DFT results

Crystal  Space group  System  Functional  Remark  Calculated widest gap near the Fermi level [eV]
Sr2AlNbO6  Fm-3m  Na substituting for Sr, 25% Na  HSE06  doubtful: differences from other cells or methods may come from unequal k-meshes, smearings or other settings  4.585